DFT results

NbV2Mo (space group P4/mmm), (110) surface, 6.5 Å film; GGA-PBEsol; density of states within about 0.2 eV of the Fermi level 1.356 states/eV per atom